Calculations on AsN2SbTi4 in P-6m2, No. 187 with SevenNet-l3i5 (machine-learned potential) (remark: doubtful: it relaxed to a cell whose proportions differ from the given one's by over 8%) yield a formation energy of -1.24 eV atom⁻¹.
Calculations on AsGa4NP2 in Pmm2, No. 25 with DFT (LDA) yield a formation energy of -0.32 eV atom⁻¹.
Calculations on AgLu2Pd in P4/mmm, No. 123 with DFT-PBEsol yield a formation energy of -0.62 eV atom⁻¹.
With DFT-HSE06, we obtain for C2MoSiW2 in Cm, No. 8 (remark: doubtful: it includes the strain energy of another functional's geometry) a formation energy of 0.14 eV atom⁻¹.
With optB88-vdW, we obtain for Li2AgBiBr6 in R3 (remark: doubtful: it includes the strain energy of another functional's geometry) a formation energy of -1.26 eV atom⁻¹.
With DFT-PBEsol, we obtain for AgAu4Sb3Sr2 in P-4m2, No. 115 a formation energy of -0.52 eV atom⁻¹.
Calculations on O8Si3Sn in Pmmm, No. 47 with r2SCAN+rVV10 yield a formation energy of -2.53 eV atom⁻¹.
Calculations on IrLaPdY in F-43m, No. 216 with DFT-HSE06 (remark: doubtful: it includes the strain energy of another functional's geometry) yield a formation energy of -0.88 eV atom⁻¹.
With PET-OMAD-S (machine-learned potential), we obtain for AlAsS3Sc3 in Immm, No. 71 a formation energy of -1.50 eV atom⁻¹.
Calculations on chalcopyrite As2GeZn with DFT-r2SCAN yield a formation energy of -0.23 eV atom⁻¹. In the lab, it shows a formation enthalpy of -73.2 kJ/mol, or -0.19 eV/atom.
Calculations on Cd7S5Se2 in R3m, No. 160 with DFT-PBEsol yield a formation energy of -0.62 eV atom⁻¹.
With SevenNet-l3i5 (machine-learned potential), we obtain for CdIn4O8Zn in R3m, No. 160 a formation energy of -1.46 eV atom⁻¹.
Calculations on AuLaMgPt in R3m, No. 160 with vdW-DF-cx yield a formation energy of -0.83 eV atom⁻¹.
Calculations on Ti3W in Amm2, No. 38 with DFT-r2SCAN yield a formation energy of 0.05 eV atom⁻¹.
With DFT (LDA), we obtain for Ta6GeSi2 in P-62m a formation energy of -0.37 eV atom⁻¹.
Calculations on AgCu2Sn2 in P-6m2 with MS2 (remark: doubtful: it includes the strain energy of another functional's geometry) yield a formation energy of 0.19 eV atom⁻¹.